Crystal  Space group  Case  Method  Remark  Result
HfO2  Pca21  Sc on Hf's site next to Zr on Hf's site, charge 0, spin 1/2, about C1 symmetry, nucleus: Sc with 7 O at 2.11 to 2.30 Å, part of the defect, 2.16 Å from the atom with the most spin  PBEsol on HSE06 geometries  not checked against measurements; the electron may be partly the host's own  eQV_zz/h at the ⁴⁵Sc nucleus 7.53 MHz
HfZrO4  Pc  Fe on Hf's site, net spin 6 μB at charge 0 and 5 μB at charge -1  HISS  the same atoms are lower as another defect; the spin is unsure; such values missed their lab check  vertical optical emission energy, conduction band to defect, charge 0 before capture 3.61 eV; vertical photoionisation energy for electron release from charge state -1 6.49 eV
dimerized Ge(100) (2×1) with a monolayer of H, one on each dimer atom  -  surface Ge atom (bonded to 3 Ge, and to Ta of the adsorbate; 0.3 Å above the adsorbate-free surface's top heavy atom) beside the adsorbed product of the step Ge-H* + Ta(NMe2)5 → Ge-Ta(NMe2)4* + HNMe2, adsorption density 0.78 nm⁻²  r²SCAN on r²SCAN+rVV10 geometries  the product may have lower forms  Bader effective charge of germanium in the ground state -0.18 e; Bader charge on Ge in the core-hole state, including the charge of the hole -0.43 e
amorphous SiO₂ surface model (OH coverage = 4.1 nm⁻²)  -  gain peak (mostly the O-H stretch of hydrogen-bonded OH bonded to Si; the lower in wavenumber of 2 such) in the infrared difference spectrum (after less before, reacting groups only, field normal to the surface, 20 cm-1 line width) of the step O-H* + SiMe3(OEt) → O-SiMe2(OEt)* + CH4, supercell cross-section 1.5 nm²  r²SCAN+rVV10  such values missed their lab check in r2SCAN+rVV10; one small patch, and a learned potential made the glass; the product may have lower forms  harm. freq. 3213 cm-1
amorphous oxide with a metal composition of In:Ga:Zn = 2:1:3  -  O atom (neighbours Zn at 1.91 Å (which has 4 O), Zn at 1.93 Å (4 O), Zn at 1.96 Å (4 O); 3.11 Å from the defect) at an O vacancy (charge +2; the missing O was bonded to 2 In and 2 Zn; nearest metals Zn at 1.8 Å, In at 2.6 Å, Zn at 2.6 Å, In at 2.7 Å and In at 3.4 Å)  LAK with a full core hole on r²SCAN geometries  such values missed their lab check; a learned potential made the glass; includes a lasting rearrangement of the glass  oxygen K-edge absorption threshold shift ΔE relative to the same atom in the absence of the defect -0.50 eV; shift of the intensity-weighted mean energy of the O K-edge absorption vs. the same atom with the defect absent -0.08 eV
N2 adsorbed on Rh(111) precovered with 6.0 Cl per nm²  -  1.01 nm² cell  rev-vdW-DF2  -  adsorbate net charge from Bader charge analysis -0.15 e; adsorption-induced work function shift Δφ 0.12 eV; highest-frequency harmonic mode of the adsorbate 2168 cm-1
2H-AlN  -  pair made of a silicon dopant on an aluminum site and a zirconium dopant on an aluminum site, net charge 0, spin quantum number 1, approx. C1 local symmetry  DD-PBE0 on HSE06 geometries  -  N↑ − N↓ summed over all Al atoms 0.43 electrons; N↑ − N↓ summed over all N atoms 0.49 electrons; N↑ − N↓ summed over all Si atoms 0.03 electrons; N↑ − N↓ summed over all Zr atoms 1.06 electrons
hexagonal La2O3  P-3m1  Sn on La's site, net spin 1 μB at charge 0 and 0 μB at charge -1  DFT-r2SCAN  one charge is never the lowest (negative U); such energies were too low in their lab check  vertical optical emission energy, conduction band to defect, charge 0 before capture 1.05 eV; vertical photoionisation energy for electron release from charge state -1 3.31 eV
interstitial H in amorphous Ga2O3  -  180-atom sample no. 3  r²SCAN + transition-state theory  a learned potential made the glass; the activation energy is too high, to judge by measurements  log10 of the defect diffusion coefficient in cm²/s at 100 °C, with the Fermi level at the CBM and trapping at charge -1 -14.2; log10 of the defect diffusion coefficient in cm²/s at 200 °C, with the Fermi level at the CBM and trapping at charge -1 -11.6; log10 of the defect diffusion coefficient in cm²/s at 300 °C, with the Fermi level at the CBM and trapping at charge -1 -10.0; log10 of the defect diffusion coefficient in cm²/s at 400 °C, with the Fermi level at the CBM and trapping at charge -1 -8.8
Si₀.₅Ge₀.₅(100)-p(2×2) (clean, asymmetric-dimer model)  -  surface Si atom (bonded to Si and Ge, and to 2 O of the adsorbate; 0.4 Å below the adsorbate-free surface's top heavy atom) beside reacted H2O2 (split into OH (on Ge and Si) and OH (on Si)), adsorption density 0.82 nm⁻²  HSE06 ΔSCF on r²SCAN+rVV10 geometries  one random arrangement of the alloy; other products may be lower  BE(Si 2p3/2) relative to E_vac of the surface prior to adsorption (single-line experimental calibration) 106.02 eV; Si 2p3/2 binding energy shift relative to the substrate peak 1.80 eV
elementary step CCNH* + * → CCN* + H* on Pt(111)  -  -  r²SCAN+rVV10//rev-vdW-DF2  the same calculation in rev-vdW-DF2 missed its lab check  reaction barrier measured from the adsorbed reactant 1.13 eV
W(110) (clean surface)  -  Si atom (bonded to 4 W of the surface) of reacted SiI4 (split into Si (on W) and 4 × I (on W)), adsorption density 0.88 nm⁻²  PBEsol ΔSCF on r²SCAN+rVV10 geometries  not checked against measurements; other products may be lower  XPS chemical shift of Si 2p3/2 vs. Si bonded to 4 I in SiI₄(g) (adsorbate-free surface work function added) -5.43 eV
alpha-Al2O3  R-3c  C on Al's site next to Mg on Al's site, charge -1, C1 symmetry, local vibrational mode: the 2nd highest of 2  HSE06 at r²SCAN's lattice  its lab check passed, but had no case like this  harm. freq. 1093 cm-1
Si(110), with one H on each top Si atom  -  etch step Br2(g) → Br (on a further Si) + Br (on the site's own Si), with the surface's Si-Si parted, and Si-H formed (the first reaction of Br2 near the Si-H end group's bond of (*Si)(*SiH)2SiH), 1.25 nm² cell  r²SCAN+rVV10  -  outward dipole moment of the cell at the TS relative to the unreacted surface -1.21 e Å; transition-state Hirshfeld charge of the reacting silicon atom 0.09 e; transition-state Hirshfeld charge of the reacting hydrogen atom -0.04 e; dipole change Δμ per cell along the outward surface normal (adsorbed-product state minus starting surface) -0.57 e Å
reaction Ir(MeCp)(chd)(g) + 12 H2O(g) → Ir(s) + C6H6(g) + 6 CO2(g) + 33/2 H2(g)  -  chd: 1,3-cyclohexadiene  optB88-vdW//rev-vdW-DF2  this method missed its lab check, putting depositions too far uphill  reaction energy without zero-point or thermal corrections 3.92 eV; Gibbs free energy of reaction at 200 °C and 1 bar partial pressure of each gas -4.51 eV; Gibbs free energy of reaction at 300 °C and 1 bar partial pressure of each gas -5.65 eV; Gibbs free energy of reaction at 400 °C and 1 bar partial pressure of each gas -6.84 eV
amorphous Ga-Zn oxide (Ga:Zn = 2:1)  -  O atom (bonded to 3 Ga; 3.33 Å from the defect) at interstitial H (charge +1; as a hydroxyl; nearest metals Ga at 2.4 Å, Zn at 2.5 Å, Ga at 2.6 Å, Ga at 3.0 Å and Ga at 3.1 Å)  DFT-r2SCAN  not checked against measurements; a learned potential made the glass; without the cell's charged background, about 0.2 eV higher per unit of positive charge; with the core hole its sign may differ  initial-state O 1s core-level binding energy shift relative to the O average in the defect-free film 0.35 eV; defect-induced initial-state shift in the O 1s binding energy of the same atom 0.05 eV
GaN  P63mc  Na on Ga's site at the threading edge (a-type) dislocation, Burgers vector 1/3⟨11-20⟩, line along [0001], glide plane (1-100), core structure: 8 ring, one defect per 10.4 Å of line  HSE06 on r²SCAN geometries  not checked against measurements  ε(-1/-2) − E_VBM in the bulk 1.07 eV
Si2N2O  Cmc21  Al on Si's site next to interstitial H, in its lowest form at each charge  DFT-r2SCAN  the pair may not be bound; not checked against measurements  defect relaxation volume in charge state -2 at E_F = E_VBM 13.8 Å3; Ω_rel for q = -2 with E_F at the conduction-band minimum -7.4 Å3; change in formation energy per unit tensile biaxial strain in the (001) plane for charge state -2 with the Fermi level at the valence band maximum -169 meV/%; dE^f/dε under [100] uniaxial tension, charge state -2, E_F = E_V -105 meV/%
Ru(0001) (clean)  -  band of the antisymmetric deformation of CH3 bonded to Ru and Si (mixed with the antisymmetric deformation of CH3 bonded to Si; the higher in wavenumber of 2 such; 2 modes per cell) at the reacting site before the step SiMe3* → SiMe2* + Me* (earlier: SiMe3(NMe2) dissociates at its bond to NMe2), supercell cross-section 1.0 nm²  rev-vdW-DF2  not checked against measurements  infrared intensity per cell for polarization perpendicular to the surface 1.1 km/mol
amorphous oxide with a metal composition of In:Ga:Zn = 1:2:1  -  O atom (neighbours Ga at 1.94 Å (which has 5 O), Zn at 2.09 Å (4 O), In at 2.23 Å (6 O), In at 2.38 Å (6 O)), defect-free quenched configuration #7, spectral broadening 1 eV, measured ZnO peak used as the energy calibration standard  r²SCAN with half a core hole  such values missed their lab check; a learned potential made the glass  onset energy of the oxygen K-edge NEXAFS spectrum at the 0.25 Mb level 531.57 eV; centroid energy of the O K-edge absorption spectrum between 528 and 548 eV 538.74 eV; energy of the 1st of 3 peaks in the oxygen K-edge X-ray absorption spectrum 533.9 eV; photon energy of O K-edge absorption peak 2 of 3 537.8 eV; O K-edge XAS peak energy E_peak (3rd of 3) 540.2 eV
HF-induced Si-H bond rupture in the Si(GeH₃)₃-H cluster of SiGe, with H₃O⁺, in water  -  with 3 extra waters treated explicitly, 1 mol L⁻¹ preassembled etchant, direct pathway involving no adduct  LC-ωPBE-D3(BJ)/SMD//B3LYP-D4  this method missed its lab check  free energy of the pre-reaction complex with respect to the isolated reactants at 25 °C 28.1 kJ mol⁻¹; transition-state Gibbs energy with respect to the separated reactants at 25 °C (Si-F bond forming, Si-H bond breaking, 3 hydrogen transfers) 111.8 kJ mol⁻¹; relative Gibbs energy of the post-reaction complex (25 °C, separated reactants as zero) -26.5 kJ mol⁻¹
amorphous indium-gallium oxide (2:1 In:Ga)  -  O atom (bonded to 3 In and 1 Ga at 1.90 to 2.32 Å), sample 7, generated by quenching, no defect introduced  DFT-r2SCAN  such values missed their lab check; a learned potential made the glass  ¹⁷O quadrupolar coupling constant C_Q -2.78 MHz; η_Q 0.84
SiC  F4̄3m, #216  pure shear stress on the (001) plane in the [100] direction  DFT-r2SCAN  this method missed its lab check  theoretical shear strength normalised by the shear modulus 0.257
one Nb atom on free-standing monolayer 1H-MoS2 with three empty S columns about one ring  -  -  rev-vdW-DF2 on r²SCAN+rVV10 geometries  the same calculation in r2SCAN+rVV10 missed its lab check  E_b at the lowest-energy site, relative to the free atom (positive = bound) 7.68 eV; energy at the penetration transition state, referenced to the free atom -5.49 eV; energy of the lowest-energy site referenced to the adatom on the pristine sheet -4.71 eV; saddle-point energy for permeation through the sheet, relative to an adatom on the pristine sheet -2.53 eV
rhombohedral BaTiO3  R3m  Ta on Ti's site  DFT-r2SCAN  -  QTAIM charge of the Ta atom with the defect in the +1 charge state 2.97 e